Crystal & Case & Theory & Lowest Wiberg bond order from Ge to the ligand's phosphoryl O & Highest Wiberg bond order from Ge to the ligand's phosphoryl O & Lowest Ge–OH Wiberg bond index & Maximum germanium–hydroxide bond order (Wiberg) & Ge–OH₂ bond order (Wiberg) \\
\hline
[Ge(H2PO4)2(OH)2(H2O)](aq) & trigonal bipyramidal, singlet, ligand bound by 2 phosphoryl O, protonated at phosphoryl O ×4; ligand, in any protonation state: phosphate & ωB97M-V/SMD//B3LYP-D4 with no outer waters & 0.56 & 0.60 & 0.77 & 0.82 & 0.34 \\